formula  space group  method  E(lowest non-altermagnetic order) − E(lowest altermagnetic order) [meV per magnetic atom]
Cu3 F2 O2  #14  r2SCAN+U+rVV10  -4.1
Ni2O(AsO4)  C2/c  r2SCAN+U  -18.8
O5 Si1 Ti1 V1  #15  r2SCAN+U  -10.5